First-principles data

Compound; System; Theory; Remark; Shortest bond from adsorbate Ru to surface Nb [angstrom]
RuCp2 adsorbed on bare Nb(110); associative (non-dissociative) adsorption at 0.81 nm⁻²; vdW-DF2; partly dissociated, with a bond stretched by over 18%; 2.57